DFT results

GeSi3 (Cm), +1.5% uniaxial strain along [100], other dimensions held by GFN1-xTB (tight binding) -> mean electron effective mass 0.37 electron masses
Pb₃Ti₃WO₁₂ (R3) by PBEsol -> mean electron effective mass 3.40 electron masses
NiCl2 (R-3m), on the lattice of NiBr2 by vdW-DF-C09 -> mean electron effective mass 1.58 electron masses
Pb₂HfSnO₆ (P4/mmm) by PBE -> mean electron effective mass 0.32 electron masses